amorphous InGaZnO4 of low density (5.53 g/cm³), O atom (bonded to 2 Ga and 1 Zn at 1.84 to 2.01 Å), defect-free, quenched sample 5 / HSE06 on r2SCAN geometries (remark: such values missed their lab check; a learned potential made the glass) / oxygen-17 quadrupolar coupling C_Q 4.75 MHz